{"compound": "near-interface N dangling bond back-bonded to three Ga atoms in Al2O3/Al0.25Ga0.75N(0001)", "system": "1.0 Å into the Al0.25Ga0.75N from interface 2, the N face, (000-1), of Al0.25Ga0.75N against Al2O3, total charge 0, reaction: N-H → bare N + H on a nearby anion", "method": "HISS", "remark": "one path at one site in one model; not checked against measurements", "forward barrier [eV]": 1.80, "reverse barrier [eV]": 0.16, "reaction energy (final less initial state) [eV]": 1.64}
{"compound": "polar-face SiO2/4H-SiC interface with a C adatom dangling bond over a second-layer C, backed by three Si", "system": "0.5 Å into the amorphous SiO2 from interface 1, the Si face, (0001), of 4H-SiC against SiO2, total charge +1, reaction: among the atoms of C-H + H in a bond of the channel, a step that breaks C-H, Si-C and Si-H and forms C-Si and C-H", "method": "HSE06 hybrid DFT", "remark": "one path at one site in one model; a more direct path may be much lower; this method missed its lab check", "forward barrier [eV]": 1.01, "reverse barrier [eV]": 3.52}
{"compound": "Si dangling bond (Si₂Ge back-bonds) near the interface of SiO2 with Si0.75Ge0.25(110) strained to the Si lattice", "system": "0.8 Å into the Si0.75Ge0.25 from interface 2, total charge 0, reaction: Si-H → bare Si + H in a nearby bond", "method": "HISS", "remark": "one path at one site in one model; more than one step, with one saddle converged; the same calculation in HSE06 missed its lab check", "forward barrier [eV]": 3.01}
{"compound": "O dangling bond (backed by one Hf) near the interface of amorphous HfO2 on monolayer MoS2", "system": "1.4 Å into the amorphous HfO2 from interface 1, total charge 0, reaction: O-H + H′2 → O-H′ + HH′", "method": "r2SCAN+rVV10", "remark": "one path at one site in one model; more than one step, with one saddle converged; not checked against measurements", "forward barrier [eV]": 1.19, "reverse barrier [eV]": 1.19}
{"compound": "Ge dangling bond back-bonded to three Ge atoms near the GeO2/Ge(001) interface", "system": "1.5 Å into the Ge from interface 2, total charge 0, reaction: Ge• + HF → Ge-F + H", "method": "LC-ωPBE", "remark": "one path at one site in one model; the released atom ends up bonded, not free; not checked against measurements", "forward barrier [eV]": 1.93, "reverse barrier [eV]": 0.88, "reaction energy (final less initial state) [eV]": 1.05}
{"compound": "N vacancy close to the GaN(0001)/Al2SiO5 interface", "system": "0.8 Å into the GaN from interface 2, the N face, (000-1), of GaN against Al2SiO5, total charge +2, reaction: H in the N vacancy → the vacancy + H on a nearby anion", "method": "r2SCAN meta-GGA", "remark": "one path at one site in one model; may include a change elsewhere in the stack; not checked against measurements", "forward barrier [eV]": 2.10, "reverse barrier [eV]": 0.37, "reaction energy (final less initial state) [eV]": 1.74}
{"compound": "Si dangling bond back-bonded to three Si atoms near the HfSiO4/Si(001) interface", "system": "0.5 Å into the Si from interface 2, the lower (001) face of Si against HfSiO4, total charge -1, reaction: Si-H → H in one of that atom's back bonds", "method": "HSE06 hybrid DFT", "remark": "one path at one site in one model; a carrier stays in the bands, so the reacting atoms have another charge; this method missed its lab check", "forward barrier [eV]": 1.68, "reverse barrier [eV]": 0.15, "reaction energy (final less initial state) [eV]": 1.53}
{"compound": "intact Si-O bond near the Al2O3/4H-SiC interface on the (0001) face", "system": "0.0 Å into the amorphous Al2O3 from interface 1, the Si face, (0001), of 4H-SiC against Al2O3, total charge 0, reaction: Si-O + H2 → Si-H + H-O", "method": "RPBE", "remark": "one path at one site in one model; not checked against measurements", "forward barrier [eV]": 2.20, "reverse barrier [eV]": 0.97, "reaction energy (final less initial state) [eV]": 1.23}
{"compound": "O dangling bond (backed by one Al) near the interface of amorphous Al2O3 on monolayer WSe2", "system": "1.1 Å into the amorphous Al2O3 from interface 2, total charge 0, reaction: O-H + H′2 → O-H′ + HH′", "method": "HISS", "remark": "one path at one site in one model; not checked against measurements", "forward barrier [eV]": 1.84, "reverse barrier [eV]": 1.84, "reaction energy (final less initial state) [eV]": 0.00}
{"compound": "Si dangling bond with two Ge back bonds and one Si back bond near the interface between a HfO2/SiO2 stack and Si0.75Ge0.25(001) strained to the Si lattice constant", "system": "0.6 Å into the Si0.75Ge0.25 from interface 4, the lower (001) face of Si0.75Ge0.25 against SiO2, total charge 0, reaction: Si-F → bare Si + F in a nearby bond", "method": "HSE06 hybrid DFT", "remark": "one path at one site in one model; more than one step, with one saddle converged; not checked against measurements", "forward barrier [eV]": 2.46, "reverse barrier [eV]": 0.69}
{"compound": "missing O atom near the interface of SiO2 on a relaxed Si0.5Ge0.5(001) substrate", "system": "0.1 Å into the Si0.5Ge0.5 from interface 1, total charge 0, reaction: Si-Si + H2 → Si-H + H-Si", "method": "RPBE", "remark": "one path at one site in one model; the reactants have a lower arrangement; not checked against measurements", "forward barrier [eV]": 1.46, "reaction energy (final less initial state) [eV]": -0.15}
{"compound": "regular Si-O bond near the interface of SiO2-covered polar GaN faces", "system": "1.3 Å into the amorphous SiO2 from interface 1, the Ga face, (0001), of GaN against SiO2, total charge 0, reaction: among the atoms of Si-O + HCl, a step that breaks O-H and forms O-H", "method": "RPBE", "remark": "one path at one site in one model; a more direct path may be much lower; not checked against measurements", "forward barrier [eV]": 1.07, "reverse barrier [eV]": 1.24}
{"compound": "a regular Ga-O bond near the interface of Al2O3 on In0.5Ga0.5As(110)", "system": "0.0 Å into the amorphous Al2O3 from interface 1, the upper (110) face of In0.5Ga0.5As against Al2O3, total charge 0, reaction: Ga-O + H2 → Ga-H + H-O", "method": "r2SCAN meta-GGA", "remark": "one path at one site in one model; not checked against measurements", "forward barrier [eV]": 0.60, "reverse barrier [eV]": 0.27, "reaction energy (final less initial state) [eV]": 0.34}
{"compound": "near-interface Si dangling-bond defect backed by one Si and two O in SiO2 on Si(110)", "system": "1.4 Å into the amorphous SiO2 from interface 1, total charge 0, reaction: Si-H + NH3 → Si-NH2 + H2", "method": "r2SCAN+rVV10", "remark": "one path at one site in one model; an end point may not be fully relaxed; more than one step, with one saddle converged; the path dips below its start; not checked against measurements", "forward barrier [eV]": 0.84}
{"compound": "a regular Al-O bond near the interface of amorphous Al2O3 on β-Ga2O3(-201)", "system": "1.1 Å into the amorphous Al2O3 from interface 2, total charge 0, reaction: Al-O + H2 → Al-H + H-O", "method": "HISS", "remark": "one path at one site in one model; not checked against measurements", "forward barrier [eV]": 1.19, "reverse barrier [eV]": 0.09, "reaction energy (final less initial state) [eV]": 1.10}
{"compound": "V_O near the interface of orthorhombic Hf0.5Zr0.5O2 with its (100) face on amorphous Al2O3", "system": "2.3 Å into the amorphous Al2O3 from interface 1, total charge 0, reaction: the O vacancy + H2 → 2 H on its cations", "method": "HSE06 hybrid DFT", "remark": "one path at one site in one model; not checked against measurements", "forward barrier [eV]": 0.89, "reverse barrier [eV]": 2.05, "reaction energy (final less initial state) [eV]": -1.16}